Calculated properties

According to DFT (r2SCAN), Ga3Zn3Hf (No. 166) has a net magnetic moment of 0.00 μB/atom.

According to diffusion Monte Carlo on cohesion (with LDA's fixed nodes), MgCa2Si2O7 (No. 113) has a cohesive energy by diffusion Monte Carlo of 6.13 eV per atom.

According to r2SCAN+DMFT at 600 K with a fixed double counting, paramagnetic, CuMnZr4 (No. 124) has a paramagnet's gap by DMFT of 0.0 eV, a mass enhancement by DMFT of 1.14, an electronic heat capacity coefficient γ by DMFT, per formula unit of 16.8 mJ/(mol K²), a largest instantaneous local moment along one axis by DMFT of 2.19 μB and a paramagnet's largest lasting local moment along one axis by DMFT of 0.62 μB.

According to DFT (r2SCAN), Os3NiY2 (No. 194) has a density of 12.91 g/cm³, an energy above competing phases of 21 meV/atom, a cohesive energy of 6.55 eV/atom and a states at Fermi level of 0.49 per eV per atom.

According to DFT (r2SCAN), Mn3W2Si (10-11) (No. 194) has a surface energy of 2.83 J/m2.

At the hybrid DFT (HSE06) level, CsPO3 (No. 62) shows a volume of 20.4 Å³/atom.

At the PBEsol+DMFT at 600 K with a fixed double counting level, Fe6Si2B (P-62m) shows a magnetic ions' share of the states at the poorer edge of the gap by DMFT, taken as 0 if there is no gap or a wide band sets it of 0.00 %.

According to r2SCAN+rVV10, SeOF2 (No. 29) has a net magnetic moment of 0.00 μB/atom.

According to DFT (PBEsol), the (107) surface of BaCr2As2 (I4/mmm) has a surface energy of 1.09 J/m2.

At the r2SCAN+rVV10 level, InKO2 (No. 166) shows a bulk modulus of 105 GPa.

According to DFT (r2SCAN), VGdO4 (No. 141) has a density of 5.48 g/cm³, an energy above competing phases of -211 meV/atom and a cohesive energy of 6.59 eV/atom. As measured, VGdO4 (I41/amd) has a density of 5.47 g/cm³ (single crystal).

According to r2SCAN+U, VTiLiO4 (No. 95) has a density of 3.85 g/cm³ and an energy above competing phases of -6 meV/atom.